| formula | symmetry | system | method | remark | result |
|---|---|---|---|---|---|
| ZnMgSSe | R3m, rhombohedral | at a pressure of 1 GPa | PBEsol | - | lowest Γ-point phonon frequency excluding acoustic modes (imaginary reported as negative) 36.98 1/cm; orientationally averaged electronic relative permittivity ε_r,∞ 5.562; n_avg (long-wavelength limit, mean over directions) 2.358; birefringence n_∥ − n_⊥ relative to the optic axis -0.051 |
| Pt3TiSc2 | Immm, orthorhombic | - | HSE06 | - | lowest Γ-point phonon frequency excluding acoustic modes (imaginary reported as negative) 76.41 1/cm |
| RhCoMnHf | F-43m, cubic | - | r2SCAN | - | lowest Γ-point phonon frequency excluding acoustic modes (imaginary reported as negative) 172.5 1/cm |
| Rh2Ti | Cmmm, orthorhombic | - | PBEsol | - | lowest Γ-point phonon frequency excluding acoustic modes (imaginary reported as negative) 106.5 1/cm |
| Al4Ga3InSr2Ba2 | I4mm, tetragonal | sheared by +3% between the [110] and [001] axes | PBEsol | - | lowest Γ-point phonon frequency excluding acoustic modes (imaginary reported as negative) 63.78 1/cm |
| Ag3PdNi | P2/m | - | EAM (force field) | - | lowest Γ-point phonon frequency excluding acoustic modes (imaginary reported as negative) 47.86 1/cm |
| GaSbOS2 | P4/nmm | - | r2SCAN+D3(BJ) | - | lowest Γ-point phonon frequency excluding acoustic modes (imaginary reported as negative) -127.1 1/cm |
| Ru4CrMn3 | Im-3m, cubic | - | PET-OMat-S (machine-learned potential) | - | lowest Γ-point phonon frequency excluding acoustic modes (imaginary reported as negative) 72.91 1/cm |
| RhLiKRbH6 | P3m1, trigonal | - | PBEsol | - | lowest Γ-point phonon frequency excluding acoustic modes (imaginary reported as negative) 63.18 1/cm; orientationally averaged electronic relative permittivity ε_r,∞ 3.197; n_avg (long-wavelength limit, mean over directions) 1.788 |
| NiFrH | Cmcm, orthorhombic | - | HSE06 | - | lowest Γ-point phonon frequency excluding acoustic modes (imaginary reported as negative) 32.29 1/cm |
| yttrium scandate | Imma, orthorhombic | at a pressure of 15 GPa | PBEsol | - | lowest Γ-point phonon frequency excluding acoustic modes (imaginary reported as negative) -126.9 1/cm; orientationally averaged electronic relative permittivity ε_r,∞ 4.817; n_avg (long-wavelength limit, mean over directions) 2.195 |
| AlCoIrNi | Pmmm | - | HISS | doubtful: it relaxed to a cell whose proportions differ from the given one's by over 8% | lowest Γ-point phonon frequency excluding acoustic modes (imaginary reported as negative) 151.3 1/cm |
| CSi3 | P3m1, trigonal | - | r2SCAN | - | lowest Γ-point phonon frequency excluding acoustic modes (imaginary reported as negative) 79.25 1/cm |
| SC16 aluminum arsenide | - | using the GaAs cell parameters | PBEsol | - | lowest Γ-point phonon frequency excluding acoustic modes (imaginary reported as negative) 80.29 1/cm |
| GaFe2B2 | Cmmm, orthorhombic | - | PBEsol | - | lowest Γ-point phonon frequency excluding acoustic modes (imaginary reported as negative) 144.3 1/cm |
| ReRh2 | Immm | - | HSE06 | - | lowest Γ-point phonon frequency excluding acoustic modes (imaginary reported as negative) 132.5 1/cm |